Calculated properties

the product complex of the gas-phase silylation In(CH3)3 + Si2Cl6 → In(SiCl3)(CH3)2 + SiCl3CH3, singlet by ωB97X-D3(BJ) -> Si-C distance (bond that the reaction forms) 1.83 Å, Si-C Mayer bond order (bond that the reaction forms) 1.20